Simulation summary

r²SCAN+rVV10 predicts that VN(100) on CuAlS2(110) (remark: this method failed a lab check: work of separation) has an interface separation energy of 0.79 J/m^2.

r²SCAN+rVV10 gives IrSi(011) on Hf3Te2(001) an interface separation energy of 0.62 J/m^2, a shortest distance across the interface of 2.79 Å and a work function of IrSi minus that of Hf3Te2 of 0.83 eV.

r²SCAN+rVV10 gives the Al3Sc(111)–HfC(001) interface a work of interfacial separation per unit area of 2.11 J/m^2, a W_adh (upper limit 2 × metal surface energy) of 2.11 J/m^2, a contact angle θ of 66 ° and an interface spacing of 2.33 Å.

r²SCAN+rVV10 predicts that Cm AlGa3N4(010) [wurtzite (11-20)] on Pmc21 InGaN2(010) [wurtzite (10-10)] has an interface separation energy of 2.03 J/m^2, a shortest distance across the interface of 1.55 Å and an interface dipole of -0.39 eV.

r²SCAN+rVV10 gives NbC(100) on tetragonal YSi2(001) an interface separation energy of 1.51 J/m^2, a shortest distance across the interface of 1.85 Å and a work function of NbC minus that of YSi2 of -0.90 eV.

r²SCAN+rVV10 predicts that CoO(100) on tetragonal GeO2(110) has an interface separation energy of 1.15 J/m^2, a shortest distance across the interface of 2.03 Å and an interface dipole of -1.61 eV.

r²SCAN+rVV10 gives W5Si3(101) on Pd3Sn(111) an interface separation energy of 3.40 J/m^2, a shortest distance across the interface of 2.40 Å and a work function of W5Si3 minus that of Pd3Sn of -0.07 eV.

r²SCAN+rVV10 predicts that Au(111) on TeO2(100) (paratellurite structure) (remark: this method failed a lab check: a work of adhesion's change between two substrates) has a work of interfacial separation per unit area of 0.36 J/m^2, a W_adh (upper limit 2 × metal surface energy) of 0.36 J/m^2 and a contact angle θ of 135 °.

r²SCAN+rVV10 predicts that Pm-3m NbO(100) on P63/mmc BN(0001) (remark: this method failed a lab check: work of separation) has an interface separation energy of 0.87 J/m^2.

r²SCAN+rVV10 predicts that I-42d AgInSe2(110) on I-42d CuAlTe2(110) has an interface separation work (W_sep) of 1.04 J/m^2, a minimum film–substrate interatomic distance of 2.38 Å and an interface dipole of 0.11 eV.

r²SCAN+rVV10 gives ScAl3(110) on CuAlTe2(110) (remark: this method failed a lab check: work of separation) an interface separation energy of 1.47 J/m^2.

r²SCAN+rVV10 predicts that InSb(100) on LiF(100) has an interface separation energy of 0.25 J/m^2, a shortest distance across the interface of 2.61 Å and an interface dipole of 0.95 eV.

r²SCAN+rVV10 predicts that W2C(101) on NiAl(111) has an interface separation energy of 4.68 J/m^2, a shortest distance across the interface of 1.99 Å and a work function of W2C minus that of NiAl of -0.14 eV.

r²SCAN+rVV10 predicts that the Pt(001)–baddeleyite-structured ZrO2(111) interface (remark: this method failed a lab check: a work of adhesion's change between two substrates) has a work of interfacial separation per unit area of 1.35 J/m^2, a W_adh (upper limit 2 × metal surface energy) of 1.35 J/m^2 and a contact angle θ of 117 °.

r²SCAN+rVV10 gives K(110) on TaC(100) an interface separation energy of 0.68 J/m^2, a shortest distance across the interface of 2.97 Å and a work function of K minus that of TaC of -1.16 eV.

r²SCAN+rVV10 predicts that Fm-3m TaC(100) on F-43m AlAs(110) (remark: this method failed a lab check: work of separation) has an interface separation energy of 0.90 J/m^2.